## Pt2RhSi (C2/m)
r2SCAN meta-GGA results
resistivity times mean free path along worst axis: 18.9 ×10⁻¹⁶ Ω m²

## intermetallic CaMg₅Rh₂ (Immm)
r2SCAN meta-GGA results
resistivity times mean free path along worst axis: 20.4 ×10⁻¹⁶ Ω m²

## ScZrCSe (P-6m2)
r2SCAN meta-GGA results
resistivity times mean free path along worst axis: 84.6 ×10⁻¹⁶ Ω m²

## intermetallic BaZnGa₂Sn (Imm2)
r2SCAN meta-GGA results
resistivity times mean free path along worst axis: 47.0 ×10⁻¹⁶ Ω m²

## La₂RhIrGe₂ (lanthanum rhodium iridium germanide) (Pmc2₁)
r2SCAN meta-GGA results
resistivity times mean free path along worst axis: 26.1 ×10⁻¹⁶ Ω m²

## YTaN2 (Pnma)
r2SCAN meta-GGA results
resistivity times mean free path along worst axis: 100 ×10⁻¹⁶ Ω m²

## AgPtBr2F4 (C2/m)
r2SCAN meta-GGA results
resistivity times mean free path along worst axis: 287 ×10⁻¹⁶ Ω m²

## intermetallic Sc₆IrIn₅ (Immm)
r2SCAN meta-GGA results
resistivity times mean free path along worst axis: 25.5 ×10⁻¹⁶ Ω m²